Crystal; Symmetry; Case; Functional; Result
PtNiSi2(010) slab; Pmc21; thickness t = 11.7 Å; GGA-PBE; surface energy γ 1.96 J/m^2
In3AlN4; Pm; C substituting for N (next to 1 Al and 3 In), 1 in 16; r²SCAN; "unit-cell edge length a 5.606 Å; unit-cell edge length b 3.437 Å; c 5.932 Å; mean dopant–neighbour distance over the 4 closest atoms 2.126 Å; per-atom volume change ΔV/V0 0.769 %"
ordered Mg0.5Zn0.5Cl2; P2/m; isolated sheet, 2L; PBE+D3(BJ); directional harmonic mean hole mass ⟨1/mh*⟩⁻¹ 1.108 m0
ordered MnS0.5Se0.5; R-3m; neutral sulfur monovacancy, supercell size: 28 atoms; GGA-PBEsol; "total magnetization of the cell 0.000 μB; largest on-site spin moment 3.927 μB"